Calculated properties

| compound | case | functional | remark | result |
|---|---|---|---|---|
| surface reaction Al(CH3CH(CH2)CH3)(C5H5)* → Al(CH3CH(CH2)CH3)* + C5H5* on RhAl(110) (Al/Rh termination) | - | harmonic transition-state theory on RPBE//rev-vdW-DF2 | an adsorbate's ring lies on the surface, and has nearly left its metal | base-10 logarithm of the forward reaction rate constant in s⁻¹ at 200 °C 11.7; base-10 logarithm of the forward reaction rate constant in s⁻¹ at 300 °C 12.0; base-10 logarithm of the forward reaction rate constant in s⁻¹ at 400 °C 12.3 |
| N2H4* + Cl* → NH2NH* + HCl* over Ru(0001) at an Cl precoverage of 5.9 per nm² | cell cross-section 1.02 nm^2 | harmonic transition-state theory on rev-vdW-DF2 | this method missed its lab check on clean surfaces' barriers | log10 of the forward rate coefficient in s⁻¹ per surface site at 200 °C, for unit coverages of the reactants -4.4; log10 of the forward rate coefficient in s⁻¹ per surface site at 300 °C, for unit coverages of the reactants -1.3; log10 of the forward rate coefficient in s⁻¹ per surface site at 400 °C, for unit coverages of the reactants 0.9; common logarithm of the rate constant of the back reaction in s⁻¹ per site, at 300 °C and unit coverages 6.0 |
| elementary step NH3(ads) + Br(ads) → NH2(ads) + HBr(ads) on tetragonal MoSi2(110) (Mo/Si termination) | - | harmonic transition-state theory on rev-vdW-DF2 | this method missed its lab check on barriers | log10 of the forward rate coefficient in s⁻¹ per surface site at 200 °C, for unit coverages of the reactants -3.9; log10 of the forward rate coefficient in s⁻¹ per surface site at 300 °C, for unit coverages of the reactants -1.2; log10 of the forward rate coefficient in s⁻¹ per surface site at 400 °C, for unit coverages of the reactants 0.7; common logarithm of the rate constant of the back reaction in s⁻¹ per site, at 300 °C and unit coverages 10.0 |
| reaction Rh(acac)(CO)2* → Rh(acac)(CO)* + CO* on Rh(211) precovered with 1.7 acac per nm² | 1.78 nm² cell, acac: acetylacetonate | harmonic transition-state theory on rev-vdW-DF2 | this method missed its lab check on clean surfaces' barriers; may be too fast, as any rise to the separated fragments isn't counted | base-10 logarithm of the forward reaction rate constant in s⁻¹ at 200 °C 7.0; base-10 logarithm of the forward reaction rate constant in s⁻¹ at 300 °C 7.9; base-10 logarithm of the forward reaction rate constant in s⁻¹ at 400 °C 8.6 |
| reaction Ni(tmeda)Cl2* → Ni(tmeda)Cl* + Cl* on Al/Ni-terminated NiAl(110) precovered with 21.9 Ni per nm² | 1.64 nm² cell, tmeda: tetramethylethylenediamine | harmonic transition-state theory on rev-vdW-DF2 | this method missed its lab check on clean surfaces' barriers; the program warned about an electronic state; an adsorbed state may be short-lived; may be too fast, as any rise to the separated fragments isn't counted; further bonds break past the saddle | base-10 logarithm of the forward reaction rate constant in s⁻¹ at 200 °C 12.3; base-10 logarithm of the forward reaction rate constant in s⁻¹ at 300 °C 12.4; base-10 logarithm of the forward reaction rate constant in s⁻¹ at 400 °C 12.4 |
| reaction MoO2(acac)2* + H* → MoO2(acac)* + Hacac* on Mo(321) | Hacac: acetylacetone (enol), acac: acetylacetonate | harmonic transition-state theory on rev-vdW-DF2 | this method missed its lab check on barriers; a lower path, on which other bonds change too, may exist; the barrier may be far too high, as the path may not begin at the reactant's lowest pose; only an estimate, as no saddle converged | log10 of the forward rate coefficient in s⁻¹ per surface site at 200 °C, for unit coverages of the reactants -8.9; log10 of the forward rate coefficient in s⁻¹ per surface site at 300 °C, for unit coverages of the reactants -5.0; log10 of the forward rate coefficient in s⁻¹ per surface site at 400 °C, for unit coverages of the reactants -2.3; common logarithm of the rate constant of the back reaction in s⁻¹ per site, at 300 °C and unit coverages -8.9 |
| CF4* dissociation to CF3* + F* at the (111) surface of platinum | - | harmonic transition-state theory on rev-vdW-DF2 | this method missed its lab check on barriers; the program warned about an electronic state | base-10 logarithm of the forward reaction rate constant in s⁻¹ at 200 °C -14.0; base-10 logarithm of the forward reaction rate constant in s⁻¹ at 300 °C -9.3; base-10 logarithm of the forward reaction rate constant in s⁻¹ at 400 °C -6.1; common logarithm of the rate constant of the back reaction in s⁻¹ per site, at 300 °C and unit coverages -5.4; log10 of the reactive sticking coefficient at 300 °C -22.7 |
| reaction Hf(N(CH3)2)3(NH3)(Cp)* → Hf(N(CH3)2)3(Cp)* + NH3* on Hf/N-terminated HfN(100) | - | harmonic transition-state theory on r2SCAN+rVV10//rev-vdW-DF2 | the same calculation in rev-vdW-DF2 missed its lab check on barriers | base-10 logarithm of the forward reaction rate constant in s⁻¹ at 200 °C 11.3; base-10 logarithm of the forward reaction rate constant in s⁻¹ at 300 °C 11.6; base-10 logarithm of the forward reaction rate constant in s⁻¹ at 400 °C 11.7; common logarithm of the rate constant of the back reaction in s⁻¹ per site, at 300 °C and unit coverages 6.1 |
| reaction NiCp(NO)* → Ni(Cp)* + NO* on Ni/Si-terminated NiSi(111) precovered with 5.2 Cl per nm² | cell cross-section 1.16 nm^2 | harmonic transition-state theory on r2SCAN+rVV10//rev-vdW-DF2 | the same calculation in rev-vdW-DF2 missed its lab check on clean surfaces' barriers; the layer rearranges into a higher form than its reference, and a lower one may exist; the search may have missed a lower arrangement of the layer; may be too fast, as any rise to the separated fragments isn't counted | base-10 logarithm of the forward reaction rate constant in s⁻¹ at 200 °C 7.1; base-10 logarithm of the forward reaction rate constant in s⁻¹ at 300 °C 8.0; base-10 logarithm of the forward reaction rate constant in s⁻¹ at 400 °C 8.7; log10 of the probability of reaction per impinging gas molecule at 300 °C, provided the layer does not block it 0.0 |
| the reaction Al(N(CH3)2)(Cp)* → Al(Cp)* + N(CH3)2* on Al/Cu-terminated η2-CuAl(001) (axes b < c < a) | - | harmonic transition-state theory on rev-vdW-DF2 | this method missed its lab check on barriers; no saddle was found on the path | base-10 logarithm of the forward reaction rate constant in s⁻¹ at 200 °C 6.4; base-10 logarithm of the forward reaction rate constant in s⁻¹ at 300 °C 7.9; base-10 logarithm of the forward reaction rate constant in s⁻¹ at 400 °C 9.0; common logarithm of the rate constant of the back reaction in s⁻¹ per site, at 300 °C and unit coverages 12.0 |
| the reaction Si2H6* + Br* → SiH3SiH2* + HBr* on Si-terminated TaSi2(10-12) precovered with 7.9 Br per nm² | 1.53 nm² cell | harmonic transition-state theory on r2SCAN+rVV10//rev-vdW-DF2 | the same calculation in rev-vdW-DF2 missed its lab check on clean surfaces' barriers; the surface itself rearranges; it may split as it lands; the layer rearranges into a higher form than its reference, and a lower one may exist; an adsorbed state may be short-lived; the layer has a lower arrangement that the search missed; the barrier may be too high, as the path starts above the reactants' lowest state; may include a further rebuilding of the surface | log10 of the forward rate coefficient in s⁻¹ per surface site at 200 °C, for unit coverages of the reactants -8.9; log10 of the forward rate coefficient in s⁻¹ per surface site at 300 °C, for unit coverages of the reactants -5.5; log10 of the forward rate coefficient in s⁻¹ per surface site at 400 °C, for unit coverages of the reactants -3.0 |
| the reaction AlCl3F* → AlCl2F* + Cl* on Al/Ru-terminated RuAl(110) | - | harmonic transition-state theory on r2SCAN+rVV10//rev-vdW-DF2 | the same calculation in rev-vdW-DF2 missed its lab check on barriers; the slab's lower magnetic state isn't used | base-10 logarithm of the forward reaction rate constant in s⁻¹ at 200 °C 11.3; base-10 logarithm of the forward reaction rate constant in s⁻¹ at 300 °C 11.5; base-10 logarithm of the forward reaction rate constant in s⁻¹ at 400 °C 11.7; common logarithm of the rate constant of the back reaction in s⁻¹ per site, at 300 °C and unit coverages 6.6 |